Crystal, Symmetry, System, Method, Remark, Result
"NH2NH* on CH2CHCH2-precovered Rh(111), 2.0 CH2CHCH2 nm⁻²", -, 1.01 nm² cell, optB88-vdW//rev-vdW-DF2, the same calculation in rev-vdW-DF2 missed its lab check on clean surfaces, formation energy (against NH3(g) and H2(g)) 0.74 eV; change in adsorption energy from the clean surface (positive if weaker) 0.27 eV
the reaction CH3N(CH3)CHCH2* → CH3N(CH3)CCH2* + H* on Al/Ni-terminated NiAl(110), -, -, optB88-vdW//rev-vdW-DF2, not checked against measurements, reaction energy (each species adsorbed separately) 0.09 eV
cobalt metal, #194, "interstitial N (N_i) diffusion, ferromagnetic", RPBE, this method missed its lab check on diffusivities, migration barrier for diffusion in three dimensions (without zero-point energy) 1.21 eV; migration barrier for diffusion in three dimensions (with zero-point energy) 1.19 eV
"boron-doped Al0.67Sc0.33N, hexagonal BN-like polymorph with planarity enforced, 8.33% cation-site doping", -, "clamped to the wurtzite phase's (0001) plane at +2% biaxial strain, one quasi-random Al28Sc16B4N48 cell", HSE06 on r2SCAN+rVV10 geometries, this method missed its lab check, calculated band gap (counting any defect levels) 2.6 eV
interstitial C at the asymmetric 40.5° grain boundary (5 -14 3)/(-5 -13 6) (Σ23) in bcc Mo, -, "site ranked 8 of 82 from the most stable by a learned potential, 0.66 solute atoms per nm²", r²SCAN, -, shortest C-Mo distance 2.03 Å; Bader charge of the C solute -1.56 e; Voronoi volume of the C solute 9.3 Å³
amorphous SiO2 surface at a coverage of 4.1 OH per nm², -, "C atom (bonded to 3 H and N; one of 6 alike) of intact adsorbed Al(NMe2)3, coverage 0.69 per nm²", r2SCAN ΔSCF on r2SCAN+rVV10 geometries, "not checked against measurements; one small patch, and a learned potential made the glass; the surface is metastable, as it has a lower form; at best metastable, as a reacted form is lower", core-level C 1s binding-energy shift (relative to C bonded to 3 H and N in gaseous Al(NMe2)3) -0.07 eV; initial-state part of the C 1s shift (relative to C bonded to 3 H and N in gaseous Al(NMe2)3) 0.72 eV; final-state (screening) part of the C 1s shift (relative to C bonded to 3 H and N in gaseous Al(NMe2)3) -0.79 eV
reaction TiF4* + Si* → TiF3* + SiF* on Si-terminated C54-TiSi2(111) precovered with 8.8 Si per nm², -, 1.36 nm² cell, r2SCAN+rVV10//rev-vdW-DF2, "the same calculation in rev-vdW-DF2 missed its lab check on clean surfaces' barriers; the barrier may be too low, as DFT didn't follow the whole path; DFT didn't follow the whole path", activation barrier from the separately adsorbed reactants 0.30 eV; reverse activation barrier from the separately adsorbed products 0.63 eV
a-Si:H with C_H = 10 at.% (simulation cell: H12Si108), -, "reaction Si-Si + NH3 → Si-NH2 + H-Si of one molecule with one Si-Si bond, at one 2.36 Å bond picked as typical, with the attacked Si bonded to 4 Si, and the leaving Si to 4 Si at angles of 88°, 102° and 111° to the bond", r2SCAN+rVV10, "barely checked against measurements; a learned potential made the glass; other bonds change too; probably about 0.2 eV too low, to judge by coupled cluster on molecules; includes the molecule's move from another atom, where it may react more easily; a higher saddle may lie on the way", activation barrier (from the molecule's lowest state beside the bond) 2.03 eV
copper, #225, "cleavage through a sheet of Ni on Cu sites in the (111) plane, 4.52 Ni per nm² or 1 per 4 primitive cells of the plane, neutral cell, cut between atomic planes 2.06 Å apart", r2SCAN+rVV10 on r2SCAN geometries, the same calculation in r2SCAN missed its lab check, "change in the relaxed work of separation per Ni atom (its segregation energy from the crystal to the new surface, negative if it embrittles) 0.27 eV; relative change in the relaxed work of separation (from the pure crystal's) 5.2 %"
Bi adatom on free-standing monolayer phosphorene, -, -, rev-vdW-DF2, such values missed their lab check, transition level above valence band (+1/0) 0.27 eV; transition level below conduction band (+1/0) 0.51 eV; transition level relative to the vacuum level (+1/0) -4.89 eV; transition level above valence band (0/-1) 1.01 eV; transition level below conduction band (0/-1) -0.23 eV; transition level relative to the vacuum level (0/-1) -4.15 eV
dissociative electron attachment to gas-phase SiO(OH)2 producing SiO(OH)⁻ and OH, -, -, PBE0-D3(BJ)//ωB97X-D3(BJ), not checked against measurements, thermochemical threshold energy at 0 K 2.78 eV
amorphous form of InGaZnO4, -, "Zn atom (neighbours O at 1.91, 2.01, 2.07 and 2.34 Å; nearest metal Ga at 2.98 Å; 2.04 Å from the defect) at an O vacancy (charge +2; the missing O was bonded to 1 In, 1 Ga and 1 Zn; nearest metals Zn at 2.0 Å, Ga at 2.3 Å, In at 2.5 Å, Ga at 3.1 Å and Ga at 3.3 Å)", r2SCAN ΔSCF, "not checked against measurements; a learned potential made the glass; without the cell's charged background, about 0.2 eV higher per unit of positive charge", core-level Zn 2p binding-energy shift (relative to its element's mean in the defect-free film) 0.73 eV